Hf2Sn, (001) film, about 14 Å thick, with Nb for the outermost Hf / WC / DOS within ~0.2 eV of E<sub>F</sub> 1.348 states/eV per atom
monoclinic CeRuSn (C2/m, #12), (010)-oriented surface, t<sub>film</sub> = 9.5 Å / N12 / DOS within ~0.2 eV of E<sub>F</sub> 2.178 states/eV per atom
hexagonal YPd<sub>2</sub>Sn (P6<sub>3</sub>/mmc, #194), (10-10)-oriented surface, t<sub>film</sub> = 3.9 Å / r2SCAN+SOC (remark: doubtful) / DOS within ~0.2 eV of E<sub>F</sub> 0.565 states/eV per atom
trigonal NbW<sub>2</sub>AlN<sub>4</sub> (P3m1, #156), (11-20)-oriented surface, t<sub>film</sub> = 7.5 Å / PBEsol / DOS within ~0.2 eV of E<sub>F</sub> 0.275 states/eV per atom